Simulation summary

The (010) surface plane of TiVO4 (titanium vanadium oxide) [Cmmm] (film thickness 9.8 Å) was studied in BLYP, where its magnetic moment equals 0.2 μB/atom.
The (11-20) surface plane of SrIn2As2 (strontium indium arsenide) [P63/mmc] (film thickness 8.6 Å) was studied in PBEsol, where its ionization potential equals 3.6 eV.